Relaxed structures from a DFT study of the etch step (*Ge)2(*GeH)Ge(OCH3) + H2O(g) → (*Ge)2Ge(OCH3)(OH) + *GeH2 (H2O breaking the Ge-Ge dimer bond) on Ge(100)-(2×1), with one H on each dimer atom

They can include metastable forms, forms that only their symmetry keeps from distorting, and reference structures, such as a clean host or a free molecule. Many lattices were held, and may come from another functional. Learned potentials proposed many of the starting structures, and made any amorphous part.

A slab (1 C, 56 Ge, 28 H and 2 O atoms), relaxed in r2SCAN+rVV10 with the first 32 atoms held:
87
Lattice="11.3135 0 0 0 11.3135 0 0 0 27.5" pbc="T T F"
H 3.677 0.849 6.007
H 9.331 0.846 6
H 4.808 1.98 6.007
H 10.467 1.982 6
H 0.846 3.674 6
H 6.505 3.677 6.007
H 1.982 4.811 6
H 7.637 4.808 6.007
H 3.674 6.503 6
H 9.334 6.505 6.007
H 4.811 7.639 6
H 10.465 7.637 6.007
H 0.849 9.334 6.007
H 6.503 9.331 6
H 1.98 10.465 6.007
H 7.639 10.467 6
Ge 2.828 0 6.937
Ge 8.485 0 6.937
Ge 0 2.828 6.937
Ge 5.657 2.828 6.937
Ge 2.828 5.657 6.937
Ge 8.485 5.657 6.937
Ge 0 8.485 6.937
Ge 5.657 8.485 6.937
Ge 1.414 1.414 8.352
Ge 7.071 1.414 8.352
Ge 4.243 4.243 8.352
Ge 9.899 4.243 8.352
Ge 1.414 7.071 8.352
Ge 7.071 7.071 8.352
Ge 4.243 9.899 8.352
Ge 9.899 9.899 8.352
Ge 11.29 0.024 9.763
Ge 2.831 2.842 9.768
Ge 8.511 2.802 9.766
Ge 0.003 5.642 9.755
Ge 5.63 5.684 9.764
Ge 2.85 8.464 9.764
Ge 8.468 8.486 9.766
Ge 5.671 11.311 9.76
Ge 4.278 1.438 11.148
Ge 7.068 4.244 11.09
Ge 9.876 7.038 11.134
Ge 1.415 9.902 11.091
Ge 1.41 4.244 11.204
Ge 7.063 9.899 11.213
Ge 9.9 1.413 11.27
Ge 4.241 7.074 11.267
Ge 2.835 0.001 12.466
Ge 5.705 2.878 12.541
Ge 8.449 5.606 12.526
Ge 11.306 8.482 12.452
Ge 0.032 2.852 12.687
Ge 2.779 5.655 12.68
Ge 5.66 8.523 12.698
Ge 8.453 11.287 12.688
Ge 1.491 1.34 14.005
Ge 4.22 4.167 14.008
Ge 9.86 4.288 14.041
Ge 7.152 7.056 14.008
Ge 1.327 7.155 14.009
Ge 9.974 9.83 13.994
Ge 4.159 9.98 14.033
Ge 7.021 1.458 14.051
Ge 5.125 0.53 15.301
Ge 3.34 2.285 15.304
Ge 5.597 5.683 15.302
Ge 10.792 6.185 15.286
Ge 9.037 7.968 15.279
Ge 2.284 9.011 15.277
Ge 0.527 10.784 15.251
Ge 8.721 2.594 15.38
H 9.811 1.518 15.566
O 4.505 6.816 16.185
O 6.411 4.718 16.583
H 2.957 2.676 16.749
H 11.171 5.827 16.743
H 8.652 8.345 16.731
H 5.816 8.375 16.669
H 0.144 11.158 16.702
H 5.489 0.151 16.756
H 8.3 3.022 16.784
H 2.561 8.679 16.754
H 7.247 5.106 16.862
C 5.163 7.629 17.148
H 4.401 8.159 17.723
H 5.764 7.029 17.842

A slab (1 C, 56 Ge, 28 H and 2 O atoms), relaxed in r2SCAN+rVV10 with the first 32 atoms held:
87
Lattice="11.3135 0 0 0 11.3135 0 0 0 27.5" pbc="T T F"
H 3.677 0.848 6.007
H 9.331 0.846 6
H 4.808 1.98 6.007
H 10.467 1.982 6
H 0.846 3.674 6
H 6.505 3.677 6.007
H 1.982 4.811 6
H 7.637 4.808 6.007
H 3.674 6.503 6
H 9.334 6.505 6.007
H 4.811 7.639 6
H 10.465 7.637 6.007
H 0.848 9.334 6.007
H 6.503 9.331 6
H 1.98 10.465 6.007
H 7.639 10.467 6
Ge 2.828 0 6.937
Ge 8.485 0 6.937
Ge 0 2.828 6.937
Ge 5.657 2.828 6.937
Ge 2.828 5.657 6.937
Ge 8.485 5.657 6.937
Ge 0 8.485 6.937
Ge 5.657 8.485 6.937
Ge 1.414 1.414 8.352
Ge 7.071 1.414 8.352
Ge 4.243 4.243 8.352
Ge 9.899 4.243 8.352
Ge 1.414 7.071 8.352
Ge 7.071 7.071 8.352
Ge 4.243 9.899 8.352
Ge 9.899 9.899 8.352
Ge 11.29 0.023 9.766
Ge 2.829 2.844 9.766
Ge 8.514 2.8 9.768
Ge 0.002 5.643 9.759
Ge 5.631 5.683 9.765
Ge 2.85 8.463 9.765
Ge 8.47 8.484 9.768
Ge 5.672 11.307 9.757
Ge 4.277 1.434 11.136
Ge 7.07 4.244 11.091
Ge 9.874 7.036 11.145
Ge 1.414 9.9 11.096
Ge 1.412 4.247 11.21
Ge 7.068 9.9 11.211
Ge 9.902 1.411 11.276
Ge 4.241 7.073 11.269
Ge 2.835 0.006 12.462
Ge 5.71 2.86 12.527
Ge 8.44 5.608 12.539
Ge 11.309 8.479 12.466
Ge 0.031 2.857 12.692
Ge 2.789 5.65 12.692
Ge 5.658 8.53 12.691
Ge 8.456 11.284 12.695
Ge 1.49 1.34 14.006
Ge 4.246 4.151 13.999
Ge 7.147 7.079 14.014
Ge 1.336 7.155 14.028
Ge 9.977 9.827 14.007
Ge 4.166 9.99 14.022
Ge 7.024 1.459 14.055
Ge 9.856 4.291 14.05
Ge 5.13 0.528 15.303
Ge 3.347 2.281 15.296
Ge 5.64 5.663 15.295
Ge 10.787 6.189 15.297
Ge 9.031 7.974 15.298
Ge 2.306 9.025 15.279
Ge 0.534 10.784 15.259
Ge 8.738 2.579 15.381
H 9.834 1.494 15.491
O 4.605 6.769 16.273
O 6.466 4.607 16.497
H 2.818 5.73 16.599
H 2.964 2.679 16.741
H 8.639 8.351 16.747
H 0.157 11.159 16.712
H 5.49 0.143 16.757
H 8.369 2.956 16.811
H 11.162 5.825 16.756
H 2.638 8.719 16.753
H 7.043 5.115 17.079
C 3.689 6.119 17.148
H 4.158 5.289 17.689
H 3.334 6.855 17.874
